r2SCAN on r2SCAN+rVV10 geometries run on aluminum vacancy point defect sitting on the 180° wall between polar domains, wall plane (101̄0), in AlN with the wurtzite (B4) structure, the zigzag inversion boundary IDB*, charge -3, one defect per 93 Å² of wall, wall moving held flat (remark: not checked against measurements; uncorrected for its images' field, which can attract the wall) finished: barrier for the wall to step through the defect (easier direction) = 1.609 eV, barrier for the wall to step through the defect (harder direction) = 2.594 eV, highest overall climb for the wall to pass the defect (easier direction) = 3.786 eV, highest overall climb for the wall to pass the defect (harder direction) = 3.952 eV
LAK run on B2 GaRu (space group Pm3̄m, cubic), r2SCAN structure finished: product ρλ of resistivity and mean free path (constant mean free path) = 5.87 ×10⁻¹⁶ Ω m²
r2SCAN meta-GGA run on S substituting for Si at the coincidence interface of Si-terminated CoSi2(111) with N-terminated wurtzite AlN(000-1), substituting on the most compressed Si site, one solute atom per 1.10 nm², matched at 9:13 surface cells, rotated by 13.9°, AlN strained by 0.7% and 0.7% (remark: not checked against measurements; an idealized interface, with no sites tried inside the AlN) finished: segregation energy from a substitutional site in bulk CoSi2 (negative if bound) = 1.16 eV
scalar-relativistic PBE0 run on isolated neutral Na–W diatomic system, lowest electronic state found, relative to the separate atoms (remark: not checked against measurements; lacks spin-orbit coupling, which matters here) finished: interaction energy (2.6 Å apart) = -0.727 eV
r2SCAN ΔSCF on r2SCAN+rVV10 geometries run on pristine p(2×2)-reconstructed Si(100) with buckled dimers, C atom (bonded to H and 2 C; one of 4 alike) of intact adsorbed MgCp2, coverage 0.85 per nm² (remark: not checked against measurements; partly dissociated, with a bond stretched by over 18%) finished: initial-state part of the C 1s shift (relative to C bonded to H, 2 C and Mg in gaseous MgCp2) = 1.60 eV
scalar-relativistic MP2 run on an isolated pair of neutral Ne and Fe atoms, lowest electronic state found, classical scattering by the repulsive part of the potential, by centre-of-mass energy (remark: not checked against measurements) finished: momentum-transfer cross section (at 100 eV) = 2.53 Å², momentum-transfer cross section (at 300 eV) = 1.38 Å², momentum-transfer cross section (at 1000 eV) = 0.660 Å², momentum-transfer cross section (at 3000 eV) = 0.302 Å²
LDA on r2SCAN geometries run on Pt (space group Fm3̄m, cubic), intrinsic-type stacking fault on the (111) plane finished: fault energy = 335 mJ/m²
HSE06 on r2SCAN geometries run on reduced-density amorphous InGaZnO₄ (ρ = 5.53 g cm⁻³), In atom (bonded to 5 O; 3.54 Å from the defect) at an O vacancy holding one H (charge -1; as H on metal; the missing O was bonded to 1 In and 2 Ga; nearest metals Ga at 1.6 Å, In at 2.1 Å, Ga at 2.5 Å, Zn at 3.4 Å and In at 3.5 Å) (remark: such values missed their lab check, which had only other elements; a learned potential made the glass; metals trap two of the electrons, and in HSE06 such forms are almost never as stable as charge +1; includes a lasting rearrangement of the glass) finished: quadrupole coupling C_Q of ¹¹⁵In = -149 MHz
HSE06 hybrid DFT run on H interstitial in amorphous In-Zn-O (In:Zn = 1:1), 162-atom sample no. 1 (remark: a learned potential made the glass; not checked against measurements; the RPA puts such levels lower in energy) finished: transition level below conduction band (+1/-1, between each charge's most stable site, counting only the hydride at -1) = -1.07 eV, transition level below conduction band (+1/-1, between each charge's most stable site) = -0.40 eV
HSE06 on r2SCAN geometries run on amorphous In-Ga-Zn-O (In:Ga:Zn = 2:1:1), O atom (bonded to 3 In and 1 Zn; 2.39 Å from the defect) at an O vacancy (charge +2; the missing O was bonded to 3 In and 1 Zn; nearest metals In at 2.2 Å, In at 2.6 Å, Zn at 2.7 Å, In at 2.7 Å and In at 3.3 Å) (remark: such values missed their lab check; a learned potential made the glass; includes a lasting rearrangement of the glass) finished: quadrupole coupling C_Q of ¹⁷O = -3.89 MHz
HSE06 on r2SCAN+rVV10 geometries run on free-standing (011) slab of polar orthorhombic (Pca21) ZrO₂ with 8 cation layers, polar axis c, with 1 × (O²⁻ added on the positive face and O²⁻ taken off on the negative face) per 38 Å² cell (remark: not checked against measurements) finished: energy of the crystal that it was cut from relative to the bulk monoclinic (P21/c) phase = 62.7 meV per cation
optB88-vdW//r2SCAN+rVV10 run on OH-terminated amorphous Al₂O₃ (7.2 OH nm⁻²), reaction O-[C4H12NSi]* + Mo(NtBu)2(NMe2)2 → O-Mo(NtBu)2(NMe2)* + [C4H12NSi]NMe2 (Mo(NtBu)2(NMe2)2 = bis(tert-butylimido)bis(dimethylamido)molybdenum) at a full inhibitor layer of bis(dimethylamino)dimethylsilane (bound by SiMe2(NMe2)2 + H* → SiC4H12N* + C2H7N; 1.8 per nm²), 1.11 nm² cell (remark: not checked against measurements; a higher saddle may lie on the way; an unconfirmed saddle; one patch of a glass that a learned potential made; the slab has a lower form) finished: transition-state energy (relative to the separated reactants) = 2.39 eV
HSE06 + Boltzmann transport with a constant mean free path run on Hf₅Ge₃ (space group P6₃/mcm, hexagonal), r2SCAN structure (remark: not checked against measurements) finished: transverse orbital magnetoresistance Δρ/ρ (averaged over three axes, with field times mean free path at 100 T nm) = 2.0 %, transverse orbital magnetoresistance Δρ/ρ (averaged over three axes, with field times mean free path at 1000 T nm) = 41 %, longitudinal orbital magnetoresistance Δρ/ρ (averaged over three axes, with field times mean free path at 100 T nm) = 0.76 %, longitudinal orbital magnetoresistance Δρ/ρ (averaged over three axes, with field times mean free path at 1000 T nm) = 13 %
ωB97M-V/SMD//B3LYP-D4 with no outer waters run on [Co(C₆H₅O₃)(H₂O)₄]⁺ dissolved in water, octahedral, quartet, ligand bound by 1 carbonyl O and 1 phenolic O; ligand, in any protonation state: maltolate finished: HOMO energy = -8.165 eV, LUMO energy (may be a diffuse state) = 0.479 eV, continuum solvation energy = -323.2 kJ/mol, dipole moment (about the center of mass) = 13.02 D
r2SCAN-D4/SMD//B3LYP-D4 with no outer waters and a literature proton hydration energy run on the aqueous equilibrium [In(C4H4O6)(H2O)4]⁺ ⇌ [In(C4H4O6)(OH)(H2O)2] + H2O + H⁺, ligand, in any protonation state: L-tartrate (remark: the same calculation in ωB97M-V/SMD missed its lab check; the method's mean absolute error on like measurements is 4.0 log units) finished: pKa at 25 °C = 1.7
PBEsol on rescaled r2SCAN geometries run on Cu (space group Fm3̄m, cubic), free-standing (111) nanofilm (thickness 1.86 nm), 9 atomic layers, 300 K, current along [10-1] (remark: not checked against measurements) finished: ballistic conductance per width (Fermi level shifted by -0.2 eV) = 28.1 G₀/nm, ballistic conductance per width (Fermi level shifted by -0.1 eV) = 28.3 G₀/nm, ballistic conductance per width (Fermi level shifted by +0.1 eV) = 28.7 G₀/nm, ballistic conductance per width (Fermi level shifted by +0.2 eV) = 29.1 G₀/nm